Simulation summary

Task: estimate the HSE06 result for ordered Na2SnSe1.5S0.5Te in P1, no. 1.
Answer: V/N 34.3 Å^3/atom

Q: What does HSE06 give for ZnY2O4 in Fd-3m?
A: The V/N is 14.2 Å^3/atom.

Task: estimate the PET-MAD-S 1.6 (machine-learned potential) result for Na2LiTlI4 in Cmmm (+1% biaxial strain in the (010) plane).
Answer: V/N 34.5 Å^3/atom

Q: What does r2SCAN give for Y2CuIn in P4/mmm, no. 123?
A: The V/N is 23.7 Å^3/atom.

Q: What does AM05 give for ordered Ba0.5Ca0.5ZnAl in P-3m1, no. 164?
A: The V/N is 24.5 Å^3/atom.

Task: estimate the r2SCAN result for HfTiVN3 in P3m1, no. 156 (biaxially strained by +0.8% in the (0001) plane).
Answer: V/N 10.0 Å^3/atom

Q: What does SevenNet-0 (machine-learned potential) give for K2AuCoO4 in Pm?
A: The V/N is 19.5 Å^3/atom.

Task: estimate the MACE-MPA-0 (machine-learned potential) result for AuCu2Zn in I-4m2, no. 119.
Answer: V/N 14.1 Å^3/atom